Ca2I3Br in P-3m1
functional: DFT-PBEsol
energy of formation: -1.6 eV/atom

Zr2VCu3 in P4/mmm, No. 123
functional: DFT-PBEsol
energy of formation: 0.0 eV/atom

C4H12Br2CuN20 in P4nc, No. 104
functional: HSE06+D3(BJ)
energy of formation: 0.0 eV/atom

C18H12N2Se2 in C2
functional: rVV10
energy of formation: 0.0 eV/atom

NbMoSn2S8 in C2/m, No. 12
functional: DFT-PBEsol
energy of formation: -0.6 eV/atom

Mg2Ga6N in Fm-3m, No. 225
functional: DFT-PBEsol
energy of formation: 0.1 eV/atom

CuW8 in I4/mmm, No. 139
functional: MACE-MPA-0 (machine-learned potential)
energy of formation: 0.2 eV/atom

Cu2SnSeTe2 in Cmc21, No. 36
functional: DFT-PBEsol
energy of formation: -0.1 eV/atom

AuGaOS in P21/c, No. 14
functional: MACE-MPA-0+D3(BJ) (machine-learned potential)
energy of formation: -0.9 eV/atom

Cr2TaMoC4 in Pmm2, No. 25
functional: hybrid DFT (HSE06)
remark: doubtful: it includes the strain energy of another functional's geometry
energy of formation: 0.2 eV/atom

Hg2Cd3S3Te2 in R3m, No. 160
functional: DFT (LDA)
remark: doubtful: it includes the strain energy of another functional's geometry
energy of formation: -0.3 eV/atom

Zr6IrSe2 in P-62m
functional: optPBE-vdW
energy of formation: -0.8 eV/atom

HgMg2S2Te in P3m1
functional: DFT-PBEsol
energy of formation: -0.8 eV/atom

Gd2PdAl4Si2 in I4/mmm, No. 139
functional: DFT-PBEsol
energy of formation: -0.7 eV/atom

Sr3HfTiO7 in I4mm, No. 107
functional: DFT (r2SCAN)
energy of formation: -3.5 eV/atom

SrPd2In in Pmma
functional: SevenNet-l3i5 (machine-learned potential)
remark: doubtful: it relaxed to a cell whose proportions differ from the given one's by over 8%
energy of formation: -0.6 eV/atom

AuInTeSe in P4mm, No. 99
functional: SevenNet-0 (machine-learned potential)
energy of formation: -0.2 eV/atom

MgSn2CdTe4 in P2/m, No. 10
functional: DFT (r2SCAN)
energy of formation: -0.4 eV/atom

AgPSe in Pnma
functional: hybrid DFT (HSE06)
remark: doubtful: it includes the strain energy of another functional's geometry
energy of formation: -0.1 eV/atom

Ba6Ni5Se15 in R32, No. 155
functional: DFT (r2SCAN)
energy of formation: -1.1 eV/atom

CaMgCd2Al2 in P-3m1
functional: SevenNet-0 (machine-learned potential)
energy of formation: -0.2 eV/atom

calcium hexafluorotitanate in R-3, No. 148
functional: DFT (r2SCAN)
energy of formation: -3.9 eV/atom

MnZn3Te2Se2 in Cmm2
functional: DFT (r2SCAN)
remark: not the ground state
energy of formation: -0.6 eV/atom

ZrHfSe2Te2 in P2/m, No. 10
functional: PET-OMat-S (machine-learned potential)
remark: doubtful: it includes the strain energy of another functional's geometry
energy of formation: -1.1 eV/atom

C3H20N4Se10 in Fmm2, No. 42
functional: PET-OMAD-S+D3(BJ) (machine-learned potential)
energy of formation: -0.1 eV/atom

RuIrCu2Al2 in Fmm2, No. 42
functional: r2SCAN+SOC
energy of formation: -0.1 eV/atom

Ag3TeSe4 in Imma
functional: DFT (r2SCAN)
energy of formation: -0.1 eV/atom

InGa3BAs5 in R3m, No. 160
functional: DFT-PBEsol
energy of formation: -0.1 eV/atom

KInSe2 in R-3m, No. 166
functional: PBEsol+D3(BJ)
remark: doubtful: it includes the strain energy of another functional's geometry
energy of formation: -0.9 eV/atom

terbium oxytelluride in I4/mmm, No. 139
functional: DFT (r2SCAN)
energy of formation: -3.2 eV/atom

Sr2Y2O4IBr in P4mm
functional: LAK
remark: doubtful: it includes the strain energy of another functional's geometry
energy of formation: -3.1 eV/atom

Ag7Ni2 in Fmmm, No. 69
functional: DFT (r2SCAN)
energy of formation: 0.2 eV/atom